Task: estimate the r²SCAN+rVV10 on r²SCAN geometries result for the recoil ejection of SiCl3 from the surface of H-terminated Si(100)-(2×1) (one H per dimer atom) after addition of 5.1 HCl per nm² (SiCl₃ recoiling as a unit along the outward normal, bound to the surface by 1 Si–Si bond, its Si initially 1.07 Å below the uppermost atom, 1.18 nm² supercell at 0 K) (remark: the same calculation in r2SCAN missed its lab check on differences between elements' cohesive energies).
Answer: frozen-atom removal energy (to take neutral SiCl3 far away with every atom frozen) 3.27 eV

Task: estimate the PBEsol on r²SCAN geometries result for the recoil ejection of O from the surface of α-quartz SiO2(0001) with 9.7 geminal silanols per nm² (kick along the outward normal to the O atom, which has 2 O-Si bonds to the surface and lies 1.51 Å below the highest atom, 1.44 nm² cell at 0 K) (remark: not checked against measurements).
Answer: frozen-atom removal energy (to take neutral O far away with every atom frozen) 9.73 eV

Q: What does HSE06 on r²SCAN geometries give for the recoil ejection of F from the surface of (100)-oriented Si₀.₅Ge₀.₅ (2×1 reconstruction, starting termination of one H per dimer atom, subsequent HF uptake of 0.8 nm⁻²) (F coordinated to 1 Si of the surface, topmost atom 0.76 Å higher, F kicked straight out along the normal, lateral cell area 1.22 nm², 0 K) (remark: not checked against measurements)?
A: The frozen-atom removal energy (to take neutral F far away with every atom frozen) is 5.86 eV.